First-principles data

At the r2SCAN level, YFeGe3 (space group Cmcm) shows a NN Fe–Ge separation of 2.45 Å and a NN Y–Ge separation of 2.95 Å.
According to r²SCAN + SOC, CaC2O4·3H2O (space group P-1) has a VB spin splitting of 0.00 meV, a valence-band spin-splitting coefficient α of 0.00 eV Å, a conduction band spin-splitting energy of 0.00 meV and a conduction band spin splitting parameter α_c of 0.00 eV Å.